G0W0@r²SCAN run on Ti3GaC2 [P63/mmc] finished: G0W0 electron lifetime at 2 eV = 8.5 fs, electron IMFP at 2 eV (G0W0) = 2.6 nm, electron IMFP at 5 eV (G0W0) = 0.5 nm, G0W0 hole lifetime at 2 eV = 10.4 fs, hole λ_inel (2 eV, G₀W₀) = 3.53 nm
G0W0@r²SCAN run on Ta3Al [Cmcm] finished: G0W0 electron lifetime at 2 eV = 6.5 fs, electron IMFP at 2 eV (G0W0) = 2.8 nm, electron IMFP at 5 eV (G0W0) = 0.6 nm, G0W0 hole lifetime at 2 eV = 5.2 fs, hole λ_inel (2 eV, G₀W₀) = 1.3 nm